WS3 (P4/ncc) / DFT-r2SCAN (remark: doubtful: it includes the strain energy of another functional's geometry) / energy difference ΔE with respect to the P6/mmm phase -315.8 meV atom⁻¹
hcp niobium / DFT-r2SCAN (remark: doubtful: it includes the strain energy of another functional's geometry) / energy difference ΔE with respect to the P6/mmm phase 117.6 meV atom⁻¹
tungsten(VI) oxide (#129) / DFT (LDA) (remark: doubtful: it includes the strain energy of another functional's geometry) / energy difference ΔE with respect to the P6/mmm phase -19.92 meV atom⁻¹